Computed values

Tl4GaI5 (space group I4) / r2SCAN+rVV10 / volume 40.5 Å³/atom
lanthanum yttrium telluride (LaY6Te8) (space group Fm-3m) / r2SCAN+rVV10 / electrons per atom (filled shells, Te 5p) 4.5 / band centre from the Fermi level (filled shells, Te 5p) -4.13 eV
lanthanum ruthenium silicide (La2Ru5Si4) (space group Fmmm) / r²SCAN / absorption of a small sphere in water (400 to 700 nm) 15 μm²/μm³ / absorption of a small sphere in water (700 to 1350 nm) 4.9 μm²/μm³
Na3YbAt6 (space group C2) / r2SCAN+rVV10 / calculated band gap 0.00 eV
Mg8RhGe2 (space group C2/m) / r²SCAN (remark: metallic, and in good metals electrons carry most of the heat) / bulk over shear modulus 1.93 / longitudinal sound speed 5.28 km/s / transverse sound speed 2.92 km/s / mean sound speed 3.25 km/s / Debye temperature 361 K / minimum lattice thermal conductivity 0.86 W/(m K)
calcium iridium germanide (Ca3Ir2Ge4) (space group C2/m) / r²SCAN / formation energy -0.71 eV/atom
Cs2Ge2Se5 (space group C2/c) / r2SCAN+rVV10 / mean Bader charge (Cs) 0.81 e / mean Bader charge (Ge) 1.04 e / mean Bader charge (Se) -0.74 e
Sc5Ti5Sn6 intermetallic (space group Amm2) / r²SCAN / states at the Fermi level 0.50 per eV per atom
Ba6Sn2NS (space group Fm-3m) / r2SCAN+rVV10 / field gradient Vzz (S) 0.00 ×10²¹ V/m²
C10H16N2O3S4 (space group C2/c) / r2SCAN+rVV10 / electron effective mass 9.30 m_e
La2Ir2In (space group Immm) / r²SCAN / states at the Fermi level 0.69 per eV per atom
MnSbS2Br (space group C2/m) / r2SCAN+rVV10 / bulk modulus 42 GPa
TiVAl2 intermetallic (space group P4/mmm) / r²SCAN / reflectance (450 nm) 54 % / reflectance (550 nm) 52 % / reflectance (633 nm) 53 % / reflectance (650 nm) 53 %
CaAl2Ge2 (space group P63/mmc) / r²SCAN / colour CIELAB (L*) 73 / colour CIELAB (a*) 0.00 / colour CIELAB (b*) -5 / colour CIELAB (C*) 5
CaRhAsF (space group P4/nmm) / r²SCAN / interband ε2 (0.5 eV) 9.6 / interband ε2 (0.75 eV) 6.9 / interband ε2 (1 eV) 7.5 / interband ε2 (1.25 eV) 5.6 / interband ε2 (1.5 eV) 3.4 / interband ε2 (2 eV) 5.0
Nb12IrPt3 intermetallic (space group Pmmm) / r²SCAN / interband ε2 (0.5 eV) 124 / interband ε2 (0.75 eV) 87 / interband ε2 (1 eV) 61 / interband ε2 (1.25 eV) 51 / interband ε2 (1.5 eV) 47 / interband ε2 (2 eV) 36
europium silver telluride (EuAg2Te2) (space group P-3m1) / r2SCAN+rVV10 / magnetisation 0.58 T
plutonium zirconium arsenide (PuZrAs2) (space group R-3m) / r²SCAN / states at the Fermi level per eV per atom of its element (Pu 6d) 0.040 / states at the Fermi level per eV per atom of its element (Pu 5f) 0.46 / states at the Fermi level per eV per atom of its element (Zr 4d) 0.15 / states at the Fermi level per eV per atom of its element (As 4s) 0.001 / states at the Fermi level per eV per atom of its element (As 4p) 0.023
YRuAl4 (space group Pmma) / r²SCAN / reflectance (450 nm) 46 % / reflectance (550 nm) 54 % / reflectance (633 nm) 56 % / reflectance (650 nm) 56 %
Ba3Sr2Ca4Mg3Si6O24 (space group P3) / r2SCAN shifted to the HSE06 gap / onset of direct absorption at 1 per μm 7.03 eV / calculated onset above band gap 0.23 eV / onset of direct absorption at 10 per μm 7.62 eV / direct absorption at 589 nm 0.00 per μm / efficiency of an ideal solar cell 0.5 μm thick by direct absorption 0.0 %
lithium aluminum iodide (LiAlI4) (space group I-4) / r2SCAN+rVV10 / nearest neighbours (Al–I) 2.55 Å / nearest neighbours (Li–I) 2.75 Å
ordered Zr0.5Ti0.5Fe (space group Fm-3m) / r²SCAN / plasma frequency 5.59 eV / rms Fermi velocity 5.08 ×10⁵ m/s / resistivity times mean free path 8.57 ×10⁻¹⁶ Ω m² / spin polarisation of current 26 %
AgAlTeS (space group Cc) / r2SCAN+rVV10 / elastic constant (C44) 28.0 GPa / elastic constant (C55) 24.7 GPa / elastic constant (C66) 13.5 GPa / elastic constant (C15) -4.5 GPa / elastic constant (C25) 2.6 GPa / elastic constant (C35) -2.4 GPa
Ag2Zn2Sn (space group P4/mbm) / r²SCAN / absorption of a small sphere in water (400 to 700 nm) 8.0 μm²/μm³ / absorption of a small sphere in water (700 to 1350 nm) 1.8 μm²/μm³